DFT results

According to DFT-r2SCAN, Zr5Mn4Ir [P4/mmm, #123] has an electrons per atom (filled shells, Zr 4d) of 3.3, a band centre from the Fermi level (filled shells, Zr 4d) of -1.76 eV, an electrons per atom (filled shells, Mn 3d) of 5.6, a band centre from the Fermi level (filled shells, Mn 3d) of -2.41 eV, an electrons per atom (filled shells, Ir 5d) of 8.0 and a band centre from the Fermi level (filled shells, Ir 5d) of -3.44 eV. According to DFT-r2SCAN, Nb5GeB2 [I4/mcm] has a states at the Fermi level of 0.37 per eV per atom. At the DFT-r2SCAN level, Co3Ir [Cmmm, #65] shows a wavelength (dip in reflectance) of 460 nm and a reflectance (dip in reflectance) of 58 %. According to DFT-r2SCAN, NiRh2B2 [C2/c, #15] has a mean interband ε2 from 800 to 2500 nm of 35. According to DFT-r2SCAN, V6Cr5Ge [Immm, #71] has a volume of 13 Å³ per atom. At the r2SCAN+rVV10 level, the 121Sb Mössbauer parameters of KNaMg2Sb2 [P4mm, #99] shows a mean isomer shift against InSb of 1.17 mm/s. According to DFT-r2SCAN, Na3LiPa2S6 [C2/m, #12] has a nearest neighbours (Pa–S) of 2.74 Å, a nearest neighbours (Li–S) of 2.83 Å and a nearest neighbours (Na–S) of 2.87 Å. At the DFT-r2SCAN level, ZrPd2Zn3 [P6/mmm, #191] shows a resistivity times mean free path along worst axis of 15.1 ×10⁻¹⁶ Ω m². According to r2SCAN+U, Pu2Cl5 [C2/c, #15] has a mean Bader basin volume (Pu) of 21.3 Å³ and a mean Bader basin volume (Cl) of 28.0 Å³. According to r2SCAN + spin-orbit coupling, NbVF6 [Fm-3m, #225] has an orbital moments (spins along c, Nb) of -0.056 μB, an orbital moments (spins along c, V) of -0.024 μB, an orbital moments (spins along a, Nb) of -0.072 μB and an orbital moments (spins along a, V) of -0.032 μB. According to DFT-r2SCAN, YCu2AlGe [I4mm, #107] has a width of hyperbolic range of 0.00 eV and a mean interband ε2 from 800 to 2500 nm of 18. At the DFT-HSE06 level, RbHgPdF6 [C2, #5] shows a calculated least direct gap of 3.15 eV.